Simulation summary

In experiments on In2O3 (Ia-3), the electron affinity is 4.5 eV.
Task: estimate the DFT (PBEsol) result for a (0001) slab of rhombohedral indium sesquioxide (12.1 Å thick film).
Answer: electron affinity 5.09 eV

Q: What does DFT-LDA give for an isolated sheet of WSSe in R3m, rhombohedral (2 ML) (remark: doubtful)?
A: The electron affinity is 4.82 eV.